Calculated properties

PET-MAD-S 1.6 (machine-learned potential) predicts that intermetallic Zr4Ru (space group I4/m, tetragonal) has a polycrystalline shear modulus in the Voigt-Reuss-Hill approximation of 34.90 GPa, an isotropic Young's modulus in the Voigt–Reuss–Hill (VRH) scheme of 92.92 GPa, an elastic stiffness constant C11 of 134.0 GPa, an elastic stiffness constant C12 of 67.00 GPa, an elastic stiffness constant C13 of 69.60 GPa and an elastic stiffness constant C33 of 147.2 GPa.
PET-OMAD-S (machine-learned potential) gives V5RuSi2 (space group P-4m2) a compression modulus of 207 GPa.
TASK predicts that Cd2GeO10Si3 (space group P-1, triclinic) has an effective mass of electrons of 0.40 mₑ.
rSCAN gives intermetallic ZnZrIrNi (space group F-43m, cubic) an average volume per atom of 14.9 Å³ per atom.
PBEsol+D3(BJ) gives magnesium cadmium oxide (MgCd2O3) (space group P-3m1, trigonal) ((0001) in-plane biaxial strain of +0.75%) a computed minimum direct energy gap of 0.610 eV.
DFT-PBEsol gives intermetallic Ca2YCu3 (space group P4/mmm, tetragonal) (in the unit cell of Ca2YZn3) a ρph(300 K) in the ab plane of 23.98 μΩ·cm, a c-axis resistivity due to electron-phonon scattering at 300 K of 42.08 μΩ·cm, a λ of 0.518 and an electron mean free path at 300 K of 4.438 nm.
DFT-PBEsol predicts that Mg4ZnO5 (space group R-3m) (-0.8% biaxial strain in the (0001) plane) has a computed energy band gap of 3.43 eV.
DFT-r2SCAN predicts that lanthanum bismuth vanadium oxide (LaBiV2O8) (space group I-4m2, tetragonal) has a polycrystalline shear modulus in the Voigt-Reuss-Hill approximation of 35.05 GPa, an isotropic Young's modulus in the Voigt–Reuss–Hill (VRH) scheme of 95.80 GPa, a highest phonon frequency at q = 0 for the cell used in the calculation of 889.1 cm-1, a formation energy referenced to the I41/amd phases of BiVO4 and LaVO4 of 5.835 meV per atom, a ν (Hill average) of 0.366 and a longitudinal sound velocity vl (polycrystalline) of 5.547 km s⁻¹.
AK13 gives calcium nickel nitride (Ca2NiN2) (space group I4/mmm, tetragonal) a magnetic moment per atom of 0.00 μB per atom.
DFT-r2SCAN gives CHf3N3Ti (space group P4mm, tetragonal) an electronic density of states near the Fermi level (within about 0.2 eV) of 0.312 states/eV per atom.
MS1 gives intermetallic Ti2CuAg3 (space group P-6m2, hexagonal) a formation enthalpy of 0.00 eV atom⁻¹.
r2SCAN+D3(BJ)-ATM gives barium strontium chloride (Ba2SrCl6) (space group P-62m, hexagonal) (shear strain of +1.5% between the [1-100] and [0001] directions) an elastic strain energy of 0.419 meV per atom and a τ_shear of 0.325 GPa.
EAM (force field) gives PtNi5 (space group P4/mmm) a lowest zone-centre optic mode frequency (negative when imaginary) of 79.05 cm-1.
DFT-PBEsol gives CGe3 (space group P3m1, trigonal) a compression modulus of 94 GPa.
PET-MAD-S 1.6 (machine-learned potential) predicts that intermetallic V5Cu (space group Cmmm, orthorhombic) has a formation enthalpy of 0.07 eV atom⁻¹.
Stillinger-Weber (force field) gives SeTeZn2 (space group I-42d, tetragonal) a ΘD (elastic) of 273.3 K.